Simulation summary

r²SCAN predicts that Pd₇Au₅ [C2/m, no. 12] has an average Pd Bader charge of 0.05 e and an average Au Bader charge of -0.07 e.

r2SCAN+rVV10 gives Rb₂Pb₂Te₂S [C2/m, no. 12] an average Rb Bader charge of 0.80 e, an average Pb Bader charge of 0.72 e, an average Te Bader charge of -0.92 e and an average S Bader charge of -1.20 e.

r2SCAN+U predicts that YCrUO6 [P-31c] has an average Y Bader charge of 2.33 e, an average Cr Bader charge of 1.87 e, an average U Bader charge of 2.99 e and an average O Bader charge of -1.20 e.

r²SCAN gives BiAl₂SbO₈ [Cmmm, no. 65] an average Bi Bader charge of 2.68 e, an average Al Bader charge of 2.60 e, an average Sb Bader charge of 3.12 e and an average O Bader charge of -1.37 e.

r²SCAN predicts that LuTa₇O₁₉ [P-6c2, no. 188] has an average Lu Bader charge of 2.32 e, an average Ta Bader charge of 3.08 e and an average O Bader charge of -1.26 e.

r²SCAN predicts that Zr₂TiCo₃ [Imma, no. 74] has an average Zr Bader charge of 1.35 e, an average Ti Bader charge of 1.31 e and an average Co Bader charge of -1.33 e.

r²SCAN predicts that atacamite-type Cd₂(OH)₃Cl has an average Cd Bader charge of 1.34 e, an average O Bader charge of -1.24 e, an average H Bader charge of 0.58 e and an average Cl Bader charge of -0.71 e.

r²SCAN gives Ta₄Rh₃Pd₉ [P-6m2, no. 187] an average Ta Bader charge of 1.60 e, an average Rh Bader charge of -0.61 e and an average Pd Bader charge of -0.51 e.

r2SCAN+rVV10 gives BaLa₂P [R3m, no. 160] an average Ba Bader charge of 0.15 e, an average La Bader charge of 0.92 e and an average P Bader charge of -1.98 e.

r²SCAN gives Co₃Ni₄Pt₂ [C2/m, no. 12] an average Co Bader charge of 0.36 e, an average Ni Bader charge of 0.12 e and an average Pt Bader charge of -0.78 e.

r²SCAN predicts that Zr₃Ru [Cmcm, no. 63] has an average Zr Bader charge of 0.76 e and an average Ru Bader charge of -2.27 e.

r2SCAN+U gives CsAlVF₆ [Imma, no. 74] an average Cs Bader charge of 0.94 e, an average Al Bader charge of 2.64 e, an average V Bader charge of 1.63 e and an average F Bader charge of -0.87 e.

r2SCAN+rVV10 predicts that Rh2AsTe [P4mm] has an average Rh Bader charge of -0.20 e, an average As Bader charge of 0.12 e and an average Te Bader charge of 0.28 e.

r²SCAN predicts that SrY₅In₃ [P6₃/mcm, no. 193] has an average Sr Bader charge of 1.10 e, an average Y Bader charge of 1.23 e and an average In Bader charge of -2.41 e.

r²SCAN gives KNa₃F₄ [Cmmm, no. 65] an average K Bader charge of 0.85 e, an average Na Bader charge of 0.90 e and an average F Bader charge of -0.88 e.

r2SCAN+rVV10 gives C₁₄H₁₉NO₄S [P2₁, no. 4] an average C Bader charge of 0.29 e, an average H Bader charge of 0.11 e, an average O Bader charge of -1.21 e, an average N Bader charge of -1.29 e and an average S Bader charge of 0.00 e.